Compound	Symmetry	Case	Method	Elastic shear modulus [GPa]	Young's modulus of elasticity [GPa]
AgVI₃	R3̄	-	r2SCAN	8	20
anti-CdI2-type Ti₂O	P3̄m1	-	r2SCAN	121	301
GeMoO₄	I4₁md	-	r2SCAN+U	111	289
A15 V₃Pd	-	-	PBEsol	82	217
ThRu₂	Fd3̄m	non-spin-polarized	r2SCAN	8.6	25.3
V₃Ga₂C	P4₁32	-	r2SCAN	125	311
Sm₄O₄Se₃	Amm2	-	r2SCAN	36	95
CaGdO₂	I4₁/amd	-	r2SCAN	83	207
LaPt₃Si	P4mm	-	r2SCAN	56	150
YFeH4	Cmcm	-	r2SCAN+rVV10	64	162
LaRhTe	F4̄3m	-	r2SCAN	33	89
SbSiSe	C2/m	-	r2SCAN+rVV10	16	39
Na₃GdCl₆	R3̄	-	r2SCAN+rVV10	11	28
GaHf₃N₂	P6₃/mmc	-	r2SCAN	125	307
CrTeCl	P3m1	-	r2SCAN+rVV10	16	40
Bi2Al4O9	Pbam	-	r2SCAN	79	194
CoPS	P213	-	r2SCAN+rVV10	142	331
FeTiO₃	Cc	-	r2SCAN+U	72	190
Hf2PbC	P63/mmc	-	r2SCAN	82	205
bilayer Ruddlesden-Popper Sr₃Mo₂O₇	-	-	r2SCAN	75	195
FeCo₁₀B₃	Fm3̄m	-	r2SCAN	85	226
Hg₂ZnS₃	Cmc2₁	-	r2SCAN+rVV10	19	52
Si3As4	I-42m	-	r2SCAN	44	106
ThUC₂	R3̄m	-	r2SCAN	74	189